Computed values

Cu2AuTaTe4 (space group P-42m), (001) surface; r2SCAN+rVV10 (remark: may be polar); surface energy σ: 0.62 J/m2
Zr3PS4 (space group R-3m), (0001) surface; DFT-r2SCAN; surface energy σ: 0.04 J/m2
Cs₁₂LiAg₅BiTa₅Te₂₄ (space group F222, No. 22); DFT-r2SCAN; bulk modulus B0: 12 GPa
HfPd₂Hg (space group P4/nmm, No. 129); r2SCAN+rVV10; cell volume per atom: 17.7 A^3/atom